Calculated properties

Bi4In2LaBa2 (C2/m, monoclinic) / r2SCAN+rVV10 / partial DOS of Ba 5d states at EF per eV and Ba atom 0.35 / partial DOS of La 5d states at EF per eV and La atom 0.41 / partial DOS of La 4f states at EF per eV and La atom 0.075 / partial DOS of In 5s states at EF per eV and In atom 0.37 / partial DOS of In 5p states at EF per eV and In atom 0.13 / partial DOS of Bi 6s states at EF per eV and Bi atom 0.018
Ca3Ac2Sb3O14 (C2/m) / DFT (r2SCAN) / partial DOS of Ca 3d states at EF per eV and Ca atom 0.038 / partial DOS of Ac 6d states at EF per eV and Ac atom 0.029 / partial DOS of Ac 5f states at EF per eV and Ac atom 0.045 / partial DOS of Sb 5s states at EF per eV and Sb atom 0.001 / partial DOS of Sb 5p states at EF per eV and Sb atom 0.002 / partial DOS of O 2p states at EF per eV and O atom 0.32
Cu3RuLa2Ge4 (P-4m2, tetragonal) / DFT (r2SCAN) / partial DOS of La 5d states at EF per eV and La atom 0.61 / partial DOS of La 4f states at EF per eV and La atom 0.084 / partial DOS of Ru 4d states at EF per eV and Ru atom 0.95 / partial DOS of Cu 3d states at EF per eV and Cu atom 0.12 / partial DOS of Ge 4s states at EF per eV and Ge atom 0.044 / partial DOS of Ge 4p states at EF per eV and Ge atom 0.30
In2CrV3C2 (P3m1, trigonal) / DFT (r2SCAN) / partial DOS of V 3d states at EF per eV and V atom 0.78 / partial DOS of Cr 3d states at EF per eV and Cr atom 0.34 / partial DOS of In 5s states at EF per eV and In atom 0.013 / partial DOS of In 5p states at EF per eV and In atom 0.13 / partial DOS of C 2p states at EF per eV and C atom 0.044